First-principles data

Calculations on a pair made of a carbon-on-sulfur substitution and a chlorine-on-sulfur substitution in molybdenite (MoS₂) [P6₃/mmc] (2H polytype, at the measured lattice, charge -1, atom: C with 3 Mo at 1.99 to 2.00 Å, part of the defect) with PBEsol ΔSCF on r2SCAN geometries (remark: such values missed their lab check) yield a C 1s core-level binding energy shift relative to substitutional C on the S site in charge state -2 of 0.55 eV.
With optB88-vdW//rev-vdW-DF2, we obtain for Al(Me-amd)(CH₃)₂* dissociation into Al(Me-amd)(CH₃)* and CH₃* on Al/Ru-terminated RuAl(110) (Me-amd: N,N'-dimethylacetamidinate) (remark: the same calculation in rev-vdW-DF2 missed its lab check) a forward barrier Ea,fwd, referenced to the adsorbed reactant of 0.19 eV and an energy of the activated complex relative to the reactant in the gas phase of -1.86 eV.
With HSE06 on r2SCAN geometries, we obtain for an O atom (bonded to 4 Ga; to 3 Ga without the defect; 3.72 Å from the defect) at interstitial H (charge -1; as a hydroxyl; nearest metals Ga at 2.4 Å, Ga at 2.6 Å, Ga at 3.0 Å, Ga at 3.4 Å and Ga at 3.4 Å) in amorphous Ga₂O₃ (remark: such values missed their lab check; a learned potential made the glass; metals trap two of the electrons; includes a lasting rearrangement of the glass) a ¹⁷O quadrupole coupling constant (C_Q) of 3.63 MHz.
With r2SCAN with half a core hole, we obtain for an O atom (neighbours Zn at 1.91 Å (which has 3 O), Ga at 1.91 Å (3 O), Zn at 1.92 Å (4 O), Zn at 2.11 Å (4 O); 2.74 Å from the defect) at an O vacancy (charge 0; the missing O was bonded to 1 In, 1 Ga and 1 Zn; nearest metals In at 1.4 Å, Ga at 1.4 Å, Zn at 2.6 Å, Zn at 3.4 Å and Zn at 3.5 Å) in reduced-density amorphous InGaZnO₄ (ρ = 5.24 g cm⁻³) (1 eV broadening applied, energy calibrant: measured ZnO peak) (remark: not checked against measurements; a learned potential made the glass) an O K-edge σ_abs at peak 1 of 4 of 1.03 Mb, a σ_peak (O K-edge, 2nd of 4 peaks) of 1.17 Mb, a σ_peak (O K-edge XAS, peak 3 of 4) of 0.68 Mb and a σ_abs at the 4th of 4 O K-edge maxima of 0.53 Mb.
With optB88-vdW//rev-vdW-DF2, we obtain for the reaction Ir(MeCp)(cod)* → Ir(cyclo[CCH2CH2CHCHCH2CH2CH])(MeCp)* + H* on Ir(211) precovered with 7.7 CO per nm² (1.82 nm² cell, cod: 1,5-cyclooctadiene) (remark: the same calculation in rev-vdW-DF2 missed its lab check on clean surfaces' barriers) a forward barrier Ea,fwd, referenced to the adsorbed reactant of 1.29 eV and an energy of the activated complex relative to the reactant in the gas phase of -0.12 eV.
With HSE06 ΔSCF on r2SCAN+rVV10 geometries, we obtain for a surface Ge atom (bonded to 3 Ge, and to I of the adsorbate; 0.7 Å below the adsorbate-free surface's top heavy atom; one of 4 alike) beside reacted SiI4 (split into I2Si (on Ge) and 2 × I (on Ge)) on p(2×2) asymmetric-dimer reconstruction of clean Ge(100) (at a coverage of 0.78/nm²) (remark: its lab check passed, but had no case like this; a 3p hole stands in for the 3d one; other products may be lower) a Ge 3d5/2 core-level binding energy (CLBE, from the surface's pre-adsorption vacuum level, aligned to one measured peak) of 34.13 eV and a ΔEB(Ge 3d5/2) relative to the substrate line of 0.31 eV.
Calculations on one Ar atom in a-MgAl₂O₄ (most favorable site in one cell, center to nearest glass atom 2.61 Å before insertion, shortest contact after insertion 2.78 Å for Ar–O, no thermal motion) with r2SCAN+rVV10 (remark: a learned potential made the glass) yield a highest harmonic eigenfrequency of the guest with the glass immobilised of 190 1/cm, a 2nd highest harmonic frequency of the guest (host atoms fixed) of 150 1/cm and a 3rd highest guest harmonic frequency in the frozen-host approximation of 140 1/cm.
With r2SCAN with a full core hole, we obtain for an O atom (neighbours In at 2.19 Å (which has 6 O), In at 2.23 Å (6 O), In at 2.29 Å (6 O), In at 2.36 Å (6 O)) in non-crystalline In-Ga oxide of metal composition In:Ga = 3:1 (melt-quench model no. 6, without defects, 1 eV smearing, energy calibration from the experimental ZnO peak position) (remark: not checked against measurements; a learned potential made the glass) an O K-edge σ_abs at peak 1 of 4 of 1.02 Mb, a σ_peak (O K-edge, 2nd of 4 peaks) of 0.93 Mb, a σ_peak (O K-edge XAS, peak 3 of 4) of 0.39 Mb and a σ_abs at the 4th of 4 O K-edge maxima of 0.34 Mb.